First-principles data

r²SCAN+rVV10 predicts that a surface Ru atom (bonded to O and 9 Ru, and to Br of the adsorbate; 1.1 Å below the adsorbate-free surface's top heavy atom; one of 3 alike) beside reacted SiBr4 (split into Br2Si (on O and Ru) and 2 × Br (on Ru)) on Ru(0001), with a quarter layer of O in hcp hollows (2×2) (coverage 0.99 per nm²) (remark: other products may be lower) has a Ru–O bond length of 2.03 Å, a shortest Ru–Ru bond of 2.61 Å, a max. Ru-Ru bond distance of 2.84 Å and an interatomic distance of the Ru-Br bond (substrate to adsorbate) of 2.61 Å.